Computed values

| crystal | symmetry | system | method | workfunction [eV] |
|---|---|---|---|---|
| Mg4Y5Zn | P4/mmm | (110) surface, 10.3 Å film | DFT (PBEsol) | 3.6 |
| AgCu3 | - | (110)-oriented film, roughly 8 Å in thickness, a {100} face of the cubic parent, outermost silver substituted with indium | DFT (PBEsol) | 4.5 |